First-principles data

P1 Sb1 Ti2 (space group P6_3/mmc), [11-20] axis strained uniaxially by +2%; LDA+SOC; density of states within about 0.2 eV of the Fermi level: 0.349 states/eV per atom; energy relative to the unstrained cell: 3.310 meV/atom; uniaxial stress, positive in tension: 3.011 GPa
Co3 Fe3 Ni2 (space group Fmmm); GGA-PBEsol; density of states within about 0.2 eV of the Fermi level: 0.966 states/eV per atom; spin polarisation near the Fermi level: -43.43 %; largest spin moment on one atom: 2.596 μB
ZrS (space group P4/nmm), +1% uniaxial strain along [100]; HSE12s; density of states within about 0.2 eV of the Fermi level: 0.508 states/eV per atom; mean Fermi velocity: 5.698 10⁵ m/s
barium hexafluoroiridate(IV) (space group R-3m), [11-20] axis strained uniaxially by +3%; AM05; density of states within about 0.2 eV of the Fermi level: 0.939 states/eV per atom; spin polarisation near the Fermi level: -96.47 %; largest spin moment on one atom: 0.680 μB